Simulation summary

We ran scalar-relativistic r2SCAN on a pair of neutral As and Ir atoms in vacuum (lowest electronic state found, spin-unrestricted) and found that its net number of unpaired spins (0.8 Å apart) is 2, its net number of unpaired spins (0.9 Å apart) is 2, its net number of unpaired spins (1 Å apart) is 2, its net number of unpaired spins (1.1 Å apart) is 2, its net number of unpaired spins (1.2 Å apart) is 0.00 and its net number of unpaired spins (1.3 Å apart) is 0.00.